[r2SCAN+rVV10] TlCaBr₃ (space group Cmcm, No. 63): Vzz at the Tl nucleus = 2.61 ×10²¹ V/m², (Vxx − Vyy)/Vzz at the Tl site = 0.82, Vzz at the Ca nucleus = 0.53 ×10²¹ V/m², (Vxx − Vyy)/Vzz at the Ca site = 0.44, absolute value of the nuclear quadrupole coupling constant of calcium = 0.523 MHz, highest pure quadrupole resonance frequency of calcium = 0.110 MHz
[DFT (r2SCAN)] Pd₆Pt₂Cu (space group C2/m, No. 12): resistivity–mean free path product along the worst axis = 8.58 ×10⁻¹⁶ Ω m²
[DFT (r2SCAN)] Tl₃MnSb₂S₆ (space group P1̄, No. 2): average Bader volume of Tl = 29.3 Å³, average Bader volume of Mn = 10.9 Å³, average Bader volume of Sb = 21.9 Å³, average Bader volume of S = 26.4 Å³
[DFT (r2SCAN)] CaYIr₂Ge₄ (space group Immm, No. 71): resistivity–mean free path product along the worst axis = 40.0 ×10⁻¹⁶ Ω m²
[r2SCAN+rVV10] C₈H₆Cl₂O₂ (space group P1̄, No. 2): modulus of elasticity in shear = 7.3 GPa, E = 18.5 GPa, Poisson coefficient = 0.27, crystallographic density Dx = 1.74 g/cm^3, hydrostatic bulk modulus = 13.0 GPa, universal elastic anisotropy index = 1.7
[DFT (r2SCAN)] La₂CuMnS₅ (space group Cmc2₁, No. 36): net magnetization = 0.25 T, spin polarization at EF = 96 %
[DFT (r2SCAN)] MnIr₃Al₂ (space group P4/mmm, No. 123): Drude plasma energy ħΩ_p = 4.35 eV, RMS Fermi velocity = 6.86 ×10⁵ m/s, interconnect figure of merit ρλ = 19.0 ×10⁻¹⁶ Ω m², ωp,min = 1.82 eV, maximum Drude plasma frequency = 5.17 eV, resistivity scaling figure of merit ρλ for the best axis = 13.7 ×10⁻¹⁶ Ω m²
[r2SCAN+rVV10] Ba₄Rh₂AgZn (space group P6̄m2, No. 187) (remark: metallic, and in good metals electrons carry most of the heat): B/G = 4.51, speed of sound (longitudinal) = 2.32 km s⁻¹, transverse sound velocity = 0.96 km s⁻¹, average acoustic velocity = 1.08 km s⁻¹, Debye temperature (ΘD) = 97 K, minimum lattice thermal conductivity = 0.21 W m-1 K-1
[DFT (r2SCAN)] LiAgSn2S4 (space group Fmm2): average volume per atom = 23.5 Å³ per atom
[r2SCAN+rVV10] C₁₈H₈B₂N₄S₄ (space group P1̄, No. 2): C45 = 1.7 GPa, C46 = -2.9 GPa, C56 = -2.6 GPa
[DFT (r2SCAN)] LaAg3Ga (space group Cmcm): interband ε2 at 0.5 eV = 93, interband ε2 at 0.75 eV = 56, interband ε2 at 1 eV = 41, interband ε2 at 1.25 eV = 27, interband ε2 at 1.5 eV = 18, interband ε2 at 2 eV = 13
[DFT (r2SCAN)] SrMnCoP₂ (space group I4̄m2, No. 119): perceptual lightness L* = 69, CIELAB a* (+ red, − green) = -2, CIELAB b* (+ yellow, − blue) = 6, C* value in CIELAB color space = 7
[DFT (r2SCAN)] Cu₃ZnCr₈Se₁₆ (space group R3m, No. 160): C11 = 120 GPa, C12 = 60.0 GPa, C13 = 58.3 GPa, C33 = 121 GPa, C44 = 29.5 GPa, C14 = -1.3 GPa
[DFT (r2SCAN)] Ba₂Pt₆ZnAs (space group C2/m, No. 12): minimum Pt–As interatomic distance = 2.45 Å, minimum Pt–Zn interatomic distance = 2.57 Å, minimum Ba–Pt interatomic distance = 3.20 Å
[DFT (r2SCAN)] Sc₃RhAu₂ (space group P4/mmm, No. 123): modulus of elasticity in shear = 38.8 GPa, E = 106 GPa, Poisson coefficient = 0.36, crystallographic density Dx = 9.49 g/cm^3, hydrostatic bulk modulus = 126 GPa, universal elastic anisotropy index = 0.49
[DFT (r2SCAN)] CaPd5 (space group P6/mmm): hyperbolic spectral bandwidth Δ(ħω) = 0.00 eV, average imaginary part of the interband relative permittivity (800–2500 nm) = 39